Computed values

formula; space group; case; theory; remark; Fermi contact term for ⁶⁹Ga [MHz]; Ga-69 dipolar hyperfine constant A_dip (A∥ = A_iso + 2A_dip) [MHz]
wurtzite GaN; P63mc, #186; point defect Na_Ga, charge +1, spin 3/2, about C3v symmetry, nucleus: Ga with 4 N at 1.93 to 1.94 Å, 1.94 Å from the atom with the most spin, mean of 6 alike; HSE; the isotropic part lacks core polarization; -33.5; 0.40